crystal & space group & case & theory & remark & result \\
\hline
non-crystalline In–Ga–Zn oxide with [In]:[Ga]:[Zn] = 1:1:4 & - & Zn atom (bonded to 4 O at 1.98 to 2.05 Å), defect-free quenched configuration #3 & r2SCAN meta-GGA & such values missed their lab check; a learned potential made the glass & ⁶⁷Zn quadrupolar coupling constant C_Q 13.0 MHz; η$_Q$ 0.81 \\
amorphous SiO$_2$ surface bearing 4.1 OH groups per nm² & - & reaction Mo(CO)6 → Mo(CO)5* + CO at a full inhibitor layer of butyl(dimethylamino)dimethylsilane (bound by SiMe2(nBu)(NMe2) + H* → SiC6H15* + C2H7N; 2.1 per nm²), less one molecule per cell,, lateral cell area 1.45 nm², under 10 Pa of gas & transition-state theory on optB88-vdW//r2SCAN+rVV10 & not checked against measurements; one patch of a glass that a learned potential made; the slab has a lower form; with estimated vibrations & Arrhenius activation energy of the reaction from the adsorbed state at 250 °C 1.29 eV; log10(k/s⁻¹) from the adsorbed state at 250 °C -0.2; log10(k$_{rev}$/s⁻¹) at 250 °C 8.0; −k$_B$ d ln k$_{des}$/d(1/T) of the gaseous product at 250 °C 0.20 eV; 250 °C desorption rate constant of the gaseous product, as log10(k/s⁻¹) 11.6; lg of the reactive collision probability at the surface at 250 °C -10.3 \\
a-Si$_3$N$_4$ with 4.3 NH$_2$/nm² and 4.3 NH/nm² & - & reaction N-H* + SiHCl3 → N-SiHCl2* + HCl, lateral cell area 1.16 nm², under 10 Pa of gas & transition-state theory on r2SCAN+rVV10 & not checked against measurements; its edge-sharing tetrahedra may be unusually reactive; one patch of a glass that a learned potential made; the adsorbed by-product has given its proton to another atom; the slab has a lower form & −k$_B$ d ln k$_{des}$/d(1/T) of the gaseous product at 250 °C 0.72 eV; log10 of the product desorption prefactor in s⁻¹ (250 °C) 16.5; 250 °C desorption rate constant of the gaseous product, as log10(k/s⁻¹) 9.5 \\
α-alumina & - & $\mathrm{V_{O}}$ defect, charge -1, spin 1/2, about C1 symmetry, nucleus: Al with 5 O at 1.83 to 2.05 Å, 3.61 Å from the atom with the most spin & HSE06 hybrid DFT & this charge is never the stable one; the isotropic part lacks core polarization & isotropic hyperfine parameter a for ²⁷Al 529 MHz; axial part b of the aluminum-27 hyperfine interaction (A∥ = A$_{iso}$ + 2b) 22.2 MHz \\
[GeF$_4$(OH)(H$_2$O)]− in water & - & singlet octahedral complex & B3LYP-D4/C-PCM with no outer waters & - & length of the O–H bond to the most positive H atom 0.973 Å; ZPVE 123.8 kJ mol⁻¹; coordination number of the Ge center 6 \\
interstitial oxygen in amorphous InGaZnO$_4$ & - & at a site where it rests at charge 0 as a peroxide ion, with O bonded to In at 2.24 Å, In at 2.25 Å, In at 2.30 Å, and O bonded to Ga at 2.09 Å, Ga at 2.32 Å & DD-PBE0 & a learned potential made the glass; not checked against measurements, and a related check on crystals missed; one site in one model & charge-state transition level (0/2−) under the CBM 1.48 eV; charge-state transition level (0/2−) referenced to the VBM 1.82 eV \\
tellurium-I & - & $\mathrm{O_{Te}}$ defect & HSE06 hybrid DFT & a charge may not be stable; this method missed its lab check & maximum stable charge state 0.00 e; minimum stable charge state -2 e \\
a-SiCN:H (39 at.% H, Si$_{36}$N$_{22}$C$_{28}$H$_{54}$) & - & reaction Si-CH3 + H2S → Si-SH + CH4 of one molecule with one Si-CH3 bond, at the bond with the lowest-energy activated complex found & r2SCAN+rVV10 & barely checked against measurements; the glass is a bond-switching model; probably about 0.2 eV too low, to judge by coupled cluster on molecules; a higher saddle may lie on the way & E$_{TS}$ − E(lowest state of the molecule beside the bond) 1.60 eV \\
one Pt atom on free-standing monolayer 1H-MoS2 with a vacancy of one Mo and three of its S neighbours (cut from the upper face) & - & - & RPBE on r2SCAN+rVV10 geometries & not checked against measurements; a trap on the path costs more to leave; from below, a trap on the path costs more to leave; leaving the opening costs more & energy barrier for penetration through the sheet from above, measured from the landing site 0.10 eV; penetration barrier from below, relative to the landing site 0.42 eV \\
gas-phase dissociative electron attachment e⁻ + GaMePh → GaPh⁻ + CH3 & - & - & ωB97M-V//ωB97X-D3(BJ) & not checked against measurements & 0 K thermochemical limit for the reaction 1.21 eV \\
Cu$_2$O(100) with a bridging OH density of 5.6 nm⁻², as a model of the native oxide on Cu & - & reaction O-H* + Ta(NMe2)5 → O-Ta(NMe2)4* + HNMe2 (Ta(NMe2)5 = pentakis(dimethylamido)tantalum), lateral cell area 1.43 nm², under 10 Pa of gas & transition-state theory on HSE06-D3(BJ)//r2SCAN+rVV10 & not checked against measurements & −k$_B$ d ln k$_{des}$/d(1/T) of the gaseous product at 250 °C 0.64 eV; 250 °C desorption rate constant of the gaseous product, as log10(k/s⁻¹) 12.7 \\
bare Mo(110) & - & reaction MoOCl4 → MoOCl3* + Cl*, 1.12 nm² cell, gas at 10 Pa & transition-state theory on optB88-vdW//r2SCAN+rVV10 & r2SCAN+rVV10 missed its lab check on sticking probabilities; a lower, reacted state exists; an upper limit; no saddle was found & log₁₀ of the net reaction rate per surface site (s⁻¹) at 150 °C, side reactions ignored 4.2; log₁₀ of the net reaction rate per surface site (s⁻¹) at 250 °C, side reactions ignored 4.2; log₁₀ of the net reaction rate per surface site (s⁻¹) at 350 °C, side reactions ignored 4.1; log₁₀ of the net reaction rate per surface site (s⁻¹) at 450 °C, side reactions ignored 4.1 \\
bare Si(100), with buckled dimers (p(2×2)) & - & band of the antisymmetric C-H stretch of CH3 bonded to C (mixed with the antisymmetric C-H stretch of CH3 bonded to N; 8 modes per cell) at the reacting site after the step Hf(NEtMe)4 → Hf(NEtMe)3* + NEtMe*, 1.2 nm² cell & DFT (PBEsol) & not checked against measurements; the product may have lower forms & IR intensity per cell with the field normal to the surface 21 km/mol \\
MoSi$_2$ (molybdenum disilicide) & I4/mmm, tetragonal & C11b structure, [100] tension at a constant hydrostatic pressure of 8 GPa, other stress components relaxed, stress and strain relative to the hydrostatic state & r2SCAN meta-GGA & not checked against measurements; in r2SCAN an instability sets in before the peak & theoretical tensile strength, taken at the first true-stress peak 44.2 GPa; nominal tensile strain at the stress maximum 16 % \\
layered hexagonal (held flat) AlN with Ca on 8.33% of the cation sites and Si on 8.33% of the cation sites & - & clamped to the wurtzite phase's (0001) plane at -3% biaxial strain, one quasi-random Al40Ca4Si4N48 cell & r2SCAN+rVV10 & - & effective coordination number of Al 3.6; average bond length l$_{av}$ of Al 1.842 Å; effective coordination number of Ca 4.3; average bond length l$_{av}$ of Ca 2.257 Å; effective coordination number of Si 3.4; average bond length l$_{av}$ of Si 1.714 Å \\
gas-phase dissociative electron attachment e⁻ + Mg(iPr-amd)2 → Mg(iPr-amd) + iPr-amd⁻ & - & iPr-amd: N,N'-diisopropylacetamidinato & ωB97M-V//ωB97X-D3(BJ) & not checked against measurements & 0 K thermochemical limit for the reaction 2.79 eV \\